Calculated properties

## amorphous In-Zn oxide (In:Zn = 1:1), Zn atom (bonded to 4 O at 1.89 to 2.00 Å), defect-free, quenched sample 7
HSE06 on r²SCAN geometries results
remark: such values missed their lab check; a learned potential made the glass
C_Q (e²qQ/h) of ⁶⁷Zn: -23.1 MHz

## nitrided SiO2/4H-SiC (polar faces), C atom (bonded to 4 Si at 1.86 to 2.00 Å; 2.8 Å from the defect's centre; 1.3 Å into the 4H-SiC from the interface at the Si face (0001) of 4H-SiC) at interstitial H (charge -1; 1.5 Å into the amorphous SiO2 from the interface at the Si face (0001) of 4H-SiC) in a stack
HSE06 ΔSCF results
remark: atoms' shifts narrowly missed their lab check; one small model of the interface; includes a wider rearrangement of the stack; atoms move off their sites
defect-induced shift in the C 1s binding energy of the same atom: 0.50 eV

## fluorite CaF2, nearest-neighbor Va_F–Na_Ca pair, in its lowest form at each charge
HSE06 results
remark: the supercell may bias an open shell's anisotropy; not checked against measurements
(dE_f/dε_∥)_min over orientations, (001) biaxial strain, tension positive, q = +1, EF = E_VBM: -56 meV/%
upper bound over defect orientations of the formation energy change per unit tensile biaxial strain in the (001) plane, charge +1, Fermi level at VBM: 8 meV/%
strain sensitivity of the defect formation energy under [110] uniaxial tensile stress, signed minimum over orientations (q = +1, Fermi level at VBM): -19 meV/%
max. dE_f/dε over orientations (uniaxial stress ∥ [110], tensile ε > 0, q = +1, EF = E_VBM): 11 meV/%

## (101)-oriented alpha-cristobalite SiO2 with 4.9 Q3 Si-OH surface sites per nm², band of the antisymmetric Mo-Cl stretch of Cl bonded to Mo (one mode per cell) at the reacting site before the step O-MoCl4* + N2H4 → O-MoCl3(NHNH2)* + HCl (earlier: MoCl5 binds at O-H and loses Cl as HCl), 1.6 nm² cell
r²SCAN+rVV10 results
remark: such values missed their lab check in r2SCAN+rVV10
harmonic vibrational wavenumber ν̃: 433 cm^-1
ω_harm (D in place of H): 434 cm^-1

## Mo(110) (clean surface), surface Mo atom (bonded to 10 Mo, and to Cl of the adsorbate; level with the adsorbate-free surface's top heavy atom; one of 6 alike) beside intact adsorbed WCl5, coverage 0.89 per nm²
RPBE ΔSCF on r²SCAN+rVV10 geometries results
remark: its lab check passed, but had no case like this; at best metastable, as a reacted form is lower
BE(Mo 3d5/2) relative to the Fermi edge with single-line experimental calibration: 227.70 eV
ΔEB(Mo 3d5/2) relative to the substrate line: -0.20 eV

## NH2/NH-terminated β-Si3N4(0001) with 6.0 NH2 nm⁻² and 6.0 NH nm⁻², Si atom (in C2H7NSi; bonded to H and N, and to N of the surface) of the adsorbed product of the step N-SiH(NMe2)2* + H → N-SiH(NMe2)* + HNMe2 (earlier: SiH(NMe2)3 binds at N-H and loses NMe2 as HNMe2), coverage 0.67 per nm²
r²SCAN ΔSCF on r²SCAN+rVV10 geometries results
remark: its lab check passed, but had no case like this; the product may have lower forms
EB(Si 2p3/2) (adsorbate-free surface E_vac = 0, calibrated to one experimental line): 104.68 eV
ΔEB(Si 2p3/2) relative to the substrate line: 0.01 eV
initial-state component of the Si 2p3/2 binding energy shift with respect to the substrate line: -0.02 eV
final-state contribution to the Si 2p3/2 core-level shift relative to the substrate peak: 0.03 eV

## C at the coincidence-site interface joining W(001) to TiN(001), most stable interstitial site, one solute atom per 0.80 nm², matched at 8:9 surface cells, rotated by 45°, TiN strained by -0.2% and -0.2%
r2SCAN results
remark: not checked against measurements; an idealized interface, with no sites tried inside the TiN
energy of the segregated solute minus that of the solute on an interstitial site in bulk W: -2.70 eV

## sublimation 1/2 Al2(C17H32N3)2(OMe)2(Me)2(s) → AlC19H38N3O(g) (C17H32N3 has SMILES CCN(CC)C(=NC1CCCCC1)[N-]C1CCCCC1), molecular crystal, space group C2/c, 2 formula units per primitive cell
rev-vdW-DF2 results
remark: this method missed its lab check on differences between like compounds; probably too high, as the crystal has no thermal expansion or disorder
sublimation entropy ΔS_sub at 298 K and 1 bar: 294 J/(mol K)

## rutile TiO2 [P42/mnm], Ga on Ti's site next to Ga on Ti's site, charge -2, atom: O with 1 Ti at 1.85 Å and 2 Ga at 1.95 Å, 2.0 Å from the defect
r²SCAN ΔSCF results
remark: such values missed their lab check
O 1s core-level binding energy shift from the defect-free crystal: 0.01 eV
initial-state O 1s binding-energy shift with respect to the pristine crystal: -0.22 eV
final-state term of the O 1s CLS (referenced to the defect-free bulk): 0.23 eV

## baddeleyite (ZrO2), Ru_Zr, charge +2, spin 1, about C1 symmetry, nucleus: O with 1 Ru at 2.01 Å and 3 Zr at 2.21 to 2.34 Å, 2.01 Å from the atom with the most spin
HSE06 results
remark: the ground state is unsure
oxygen-17 hyperfine interaction tensor eigenvalue closest to zero: -3.31 MHz
¹⁷O HFC principal value Aii (second largest in magnitude): 6.63 MHz
¹⁷O A-tensor eigenvalue of largest magnitude: -11.8 MHz
core-polarisation term of the isotropic ¹⁷O HFCC: 2.63 MHz

## amorphous In-Ga-O with In:Ga = 1:5, Ga atom (bonded to 5 O; 3.76 Å from the defect) at an O vacancy with one H 2.9 Å away (charge -1; as H on metal; the missing O was bonded to 4 Ga; the metals nearest to the vacant site are Ga at 1.4 Å, Ga at 1.5 Å, Ga at 2.4 Å, Ga at 3.5 Å and Ga at 3.8 Å)
r2SCAN results
remark: not checked against measurements; a learned potential made the glass; metals trap two of the electrons, and in HSE06 such forms are almost never as stable as charge +1; without the cell's charged background, about 0.2 eV higher per unit of positive charge; with the core hole its sign may differ
ΔEB(Ga 1s, initial state) with respect to the pristine-film Ga average: -0.12 eV
initial-state Ga 1s core-level binding energy shift relative to the same atom in the defect-free structure: 0.11 eV

## interstitial H in a non-crystalline In-Ga-Zn mixed oxide (In:Ga:Zn = 2:1:2 by moles of metal), 161-atom sample no. 6
r²SCAN + transition-state theory results
remark: a learned potential made the glass; not checked against measurements
D(H⁺)/D(D⁺) at 100 °C: 4.7
D(H⁺)/D(D⁺) at 200 °C: 3.3
D(H⁺)/D(D⁺) at 300 °C: 2.6
D(H⁺)/D(D⁺) at 400 °C: 2.3